Simulation summary

[DFT-PBE] ferroelectric LiNbO3 in R3c, neutral Li vacancy, 40-atom cell: net spin magnetization integrated over the cell = 1 μB, largest local spin magnetic moment μ_spin = 0.096 μB
[optB86b-vdW+U] cubic CaTiO3, neutral titanium-on-calcium antisite, supercell size: 40 atoms (remark: doubtful): net spin magnetization integrated over the cell = 2 μB
[DFT-PBE] graphite (C) in P63/mmc, neutral carbon vacancy (site 2 of 2), supercell size: 36 atoms: net spin magnetization integrated over the cell = 2 μB, largest local spin magnetic moment μ_spin = 0.523 μB
[DFT-PBEsol] rock-salt ScN, neutral vacancy on the scandium sublattice, supercell size: 54 atoms (remark: doubtful): net spin magnetization integrated over the cell = 0.001 μB, largest local spin magnetic moment μ_spin = 0.000 μB
[PBEsol0] ordered HgSe0.75Te0.25 in P3m1, silver-for-mercury substitution (site 1 of 4), 1 out of 16 (remark: doubtful): net spin magnetization integrated over the cell = 0.007 μB, largest local spin magnetic moment μ_spin = 0.001 μB
[r2SCAN+D3(BJ)] ordered In0.75Ga0.25Se0.5S0.5 in P3m1, germanium-for-indium substitution (next to 1 Ga and 3 S), x_Ge = 16.7% (remark: doubtful): net spin magnetization integrated over the cell = 0.312 μB, largest local spin magnetic moment μ_spin = 0.072 μB
[rVV10] MoSSe in P-6m2, phosphorus-for-sulfur substitution, x_P = 25% (remark: doubtful): net spin magnetization integrated over the cell = 0.093 μB, largest local spin magnetic moment μ_spin = 0.063 μB
[DFT-HSE06] ordered In0.6Ga0.4P0.6As0.4 in Cm, neutral vacancy on the gallium sublattice (next to 3 As and 1 P), supercell size: 30 atoms (remark: doubtful: the k-mesh, or the interpolation on it, may be too coarse): net spin magnetization integrated over the cell = 0.009 μB, largest local spin magnetic moment μ_spin = 0.058 μB